(100) tetragonal Cs$_{2}$TeCl$_{4}$Br$_{2}$ surface (I4/mmm, No. 139), slab thickness = 11.3 Å
functional: r²SCAN
VBM depth below vacuum: 6.52 eV

Ra2MgF6 (I4/mmm), (100) surface, 6.1 Å film
functional: HSE12
VBM depth below vacuum: 9.30 eV

Li6AsSb (P-6m2), (11-20) surface, 11.2 Å film
functional: rVV10
VBM depth below vacuum: 4.34 eV

(100) tetragonal MgGa$_{2}$SiN$_{4}$ surface (I-42m, No. 121), slab thickness = 9.1 Å
functional: GGA-PBEsol
VBM depth below vacuum: 5.95 eV

(10-11) ilmenite-type NaMnCl$_{3}$ surface, slab thickness = 21.6 Å
functional: r²SCAN
VBM depth below vacuum: 5.89 eV

manganese aluminum oxide Mn$_{2}$AlO$_{6}$, film, in (10-10) orientation,, approximately 8 Å thick, indexed in the ordered unit cell, with Cr on the outermost Mn sites
functional: r²SCAN
remark: doubtful
VBM depth below vacuum: 7.81 eV

monoclinic Sb$_{4}$S$_{2}$SeTe$_{3}$ (Cm, No. 8), free-standing 2D crystal, 1 ML
functional: vdW-DF-C09
remark: doubtful
VBM depth below vacuum: 6.04 eV

monoclinic hafnium zirconium titanium sulfide HfZr$_{2}$TiS$_{8}$ (P2, No. 3), free-standing 2D crystal, 1 ML
functional: r²SCAN+D3(BJ)
VBM depth below vacuum: 6.60 eV

CsAlSe2 (Ama2), (110) surface, 8.3 Å film
functional: GGA-PBEsol
VBM depth below vacuum: 5.06 eV

SiSn (P4322), (001) surface, 7.4 Å film, hydrogen-capped
functional: vdW-DF-cx
VBM depth below vacuum: 5.28 eV

(010) triclinic indium aluminum selenide InAlSe$_{2}$ surface (P-1, No. 2), slab thickness = 15.1 Å
functional: HISS
VBM depth below vacuum: 5.53 eV

YHBrI, neutral point defect V$_{Y}$ in a sheet, supercell of 36 atoms
functional: HISS
remark: doubtful
VBM depth below vacuum: 6.69 eV

MgHg2Zn2Te5 (R3m), (11-20) surface, 4.5 Å film
functional: r²SCAN
VBM depth below vacuum: 5.59 eV

(010) monoclinic cesium thallium arsenide Cs$_{2}$TlAs surface (P2$_{1}$/m, No. 11), slab thickness = 9.9 Å
functional: HSE
VBM depth below vacuum: 2.53 eV

(11-20) trigonal rubidium manganese vanadium chloride RbMnVCl$_{6}$ surface (P312, No. 149), slab thickness = 9.5 Å
functional: HSE
remark: doubtful: the cells may differ in a second way, such as a distortion that only some of them made, so their differences needn't come from the stated change
VBM depth below vacuum: 7.46 eV

(111) cubic molybdenum oxide MoO$_{2}$ surface (Fm-3m, No. 225), slab thickness = 8.5 Å
functional: GGA-PBEsol
VBM depth below vacuum: 4.67 eV